PBEsol run on NiRhRu2 in P2/m, monoclinic finished: cell volume per atom = 12.8 Å^3/atom
r2SCAN+SOC run on LaCuIn3 in I4mm finished: cell volume per atom = 23.9 Å^3/atom
PET-OMat-S (machine-learned potential) run on MgCu2InGaS5 in Cm finished: cell volume per atom = 20.9 Å^3/atom
PBEsol run on antifluorite dimagnesium germanide finished: cell volume per atom = 21.4 Å^3/atom